{"compound": "Co2Si–AlAs(001) interface", "method": "r2SCAN with HSE06 band edges", "remark": "this method failed a lab check: a barrier's change between two contacts on one III–V crystal; this method failed a lab check: a barrier's change between two nitrides or other such compounds on Si or Ge", "electron barrier [eV]": 1.02, "hole barrier [eV]": 0.97}
{"compound": "Sr–SiGe(001) interface", "method": "DFT (r2SCAN)", "interface energy [J/m²]": -1.04}
{"compound": "Ag(001)–Nb-terminated NbB2(0001) (aluminium diboride type) interface", "method": "r2SCAN+rVV10", "work of separation [J/m²]": 3.34, "work of adhesion (at most twice the metal's surface energy) [J/m²]": 2.59, "contact angle [degrees]": 0, "spacing [Å]": 2.39}
{"compound": "Mg(0001) on MgO(001) (rock salt structure)", "method": "r2SCAN+rVV10 with HSE06 band edges", "electron barrier [eV]": 2.84}
{"compound": "BaSe3(101)/Bi2O3(10-1) interface", "method": "r2SCAN+rVV10 with HSE06 band edges", "valence offset (film less substrate) [eV]": 0.71}
{"compound": "Ag(100)/tetragonal GeO2(100)", "method": "r2SCAN+rVV10", "shortest distance across [Å]": 2.35, "interface dipole [eV]": -1.17}
{"compound": "GeS(100)/BaMg2As2(10-11)", "method": "r2SCAN+rVV10", "work of separation [J/m²]": 0.59, "shortest distance across [Å]": 2.52, "interface dipole [eV]": 0.81}
{"compound": "LaSe(100)/KLaTe2(10-14)", "method": "r2SCAN+rVV10", "shortest distance across [Å]": 3.23, "interface dipole [eV]": -0.69}
{"compound": "Ta(110)/CuAl2(110)", "method": "r2SCAN+rVV10", "work of separation [J/m²]": 3.82, "shortest distance across [Å]": 2.67, "contact potential [eV]": 0.54}
{"compound": "I4mm BaSrTi2O6(110) [perovskite (100)] on Pnma Sb2Se3(100)", "method": "r2SCAN+rVV10 with HSE06 band edges", "valence offset (film less substrate) [eV]": -1.47, "conduction offset (film less substrate) [eV]": 0.49}
{"compound": "Pd(111)–KTaO3(110) (cubic perovskite type) interface", "method": "r2SCAN+rVV10", "spacing [Å]": 1.92}
{"compound": "CoAl(110)–YOF(0001) (rhombohedral oxyfluoride type) interface", "method": "r2SCAN+rVV10", "spacing [Å]": 2.32}
{"compound": "Ca(111)–B-terminated ScB2(11−21) (aluminium diboride type) interface", "method": "r2SCAN+rVV10", "work of separation [J/m²]": 2.70, "work of adhesion (at most twice the metal's surface energy) [J/m²]": 1.12, "contact angle [degrees]": 0, "spacing [Å]": 1.68}
{"compound": "Fe2B(001)/CdCN2(01-12)", "method": "r2SCAN+rVV10", "remark": "this method failed a lab check: work of separation", "work of separation [J/m²]": 1.02}
{"compound": "PtCoO2(0001)/Bi2Al4O9(010)", "method": "r2SCAN+rVV10", "remark": "this method failed a lab check: work of separation", "work of separation [J/m²]": 1.29}
{"compound": "TlBiS2(0001)/Rb2PtCl6(111)", "method": "r2SCAN+rVV10", "work of separation [J/m²]": 0.18, "shortest distance across [Å]": 3.48, "interface dipole [eV]": -0.46}